Simulation summary

We ran PBE on ordered SrS0.25Se0.75 (space group #166) and found that its hole effective mass (harmonic mean over directions) is 0.464 m_0. We ran PBE on Si2GeN4 (space group #11) and found that its hole effective mass (harmonic mean over directions) is 1.153 m_0. When InAl5P2As4 (space group #25) (under biaxial strain of -2.4% in the (010) plane) is calculated with r2SCAN, the hole effective mass (harmonic mean over directions) is 0.302 m_0. When Mg2Zn2TeSe3 (space group Fmm2) (+0.75% biaxial strain in the (001) plane) is calculated with PBE+D3(BJ), the hole effective mass (harmonic mean over directions) is 0.355 m_0. When zinc indium scandium oxide (Zn3InScO6) (space group #160) is calculated with r2SCAN, the hole effective mass (harmonic mean over directions) is 1.129 m_0. When BaMg2PAs (space group #99) is calculated with WC, the hole effective mass (harmonic mean over directions) is 0.521 m_0. When MgCd2ZnTe4 (space group Cm) is calculated with PBE, the hole effective mass (harmonic mean over directions) is 0.216 m_0. When lead hafnium titanium oxide (Pb2HfTiO6) (space group #107) (under biaxial strain of +2% in the (100) plane) is calculated with PBEsol, the hole effective mass (harmonic mean over directions) is 0.513 m_0, the elastic strain energy is 6.914 meV per atom and the direction-averaged in-plane stress σip (positive for tension) is 4.343 GPa. When sinoite (Si2N2O) (uniaxial strain ∥ [100]: +2.4%, transverse dimensions constant) is calculated with PBEsol, the hole effective mass (harmonic mean over directions) is 1.681 m_0. We ran SCAN on BaNbAsO6 (space group #149) and found that its hole effective mass (harmonic mean over directions) is 1.537 m_0. We ran r2SCAN on yttrium scandium aluminum nitride (YSc2Al3N6) (space group #12) (under biaxial strain of +2% in the (001) plane) and found that its hole effective mass (harmonic mean over directions) is 0.477 m_0. We ran r2SCAN on yttrium scandium gallium nitride (YSc3Ga2N6) (space group #156) and found that its hole effective mass (harmonic mean over directions) is 0.529 m_0. When CsCu2Cl3 (space group Cmcm) (+1.6% biaxial strain in the (001) plane, other dimensions held) is calculated with r2SCAN (remark: doubtful), the hole effective mass (harmonic mean over directions) is 4.416 m_0. When 39R-SiC (space group R3m) (+3% biaxial strain in the (0001) plane) is calculated with PBEsol, the hole effective mass (harmonic mean over directions) is 0.508 m_0, the elastic strain energy is 32.23 meV per atom and the direction-averaged in-plane stress σip (positive for tension) is 15.74 GPa. In experiments on unstrained SiC (alpha, wurtzite, P63mc), the hole mass is 1 m_e (300 K). When tungsten molybdenum sulfide (WMo2S6) (space group #8) (under biaxial strain of -1.5% in the (001) plane) is calculated with GFN1-xTB (tight binding), the hole effective mass (harmonic mean over directions) is 0.901 m_0, the elastic strain energy is 5.103 meV per atom and the direction-averaged in-plane stress σip (positive for tension) is -3.242 GPa. When Ag4FCl3 (space group #123) (under biaxial strain of +1% in the (110) plane) is calculated with GFN1-xTB (tight binding), the hole effective mass (harmonic mean over directions) is 0.981 m_0, the elastic strain energy is 1.328 meV per atom and the direction-averaged in-plane stress σip (positive for tension) is 1.020 GPa. We ran r2SCAN on KLiH2S2 (space group #115) (P = 12 GPa) and found that its hole effective mass (harmonic mean over directions) is 1.101 m_0. We ran PBE on Hf2GeSiO8 (space group #47) and found that its hole effective mass (harmonic mean over directions) is 1.832 m_0. When Li2SiO3 (space group #36) is calculated with LDA, the hole effective mass (harmonic mean over directions) is 2.335 m_0. We ran PBEsol on yttrium scandium gallium nitride (YSc2Ga3N6) (space group #156) (P = 9 GPa) and found that its hole effective mass (harmonic mean over directions) is 0.639 m_0. When Al4N3P (space group #6) is calculated with LDA, the hole effective mass (harmonic mean over directions) is 0.388 m_0. When calcium titanium tin oxide (Ca2TiSnO6) (space group #123) is calculated with PW91, the hole effective mass (harmonic mean over directions) is 1.469 m_0. When yttrium scandium indium nitride (YSc6InN8) (space group #65) (under biaxial strain of +4.5% in the (001) plane) is calculated with vdW-DF-cx (remark: doubtful: the gap is so narrow that the bands may be inverted), the hole effective mass (harmonic mean over directions) is 0.358 m_0. When a free-standing 2D crystal of BiSbI6 is calculated with revPBE, the hole effective mass (harmonic mean over directions) is 7.468 m_0.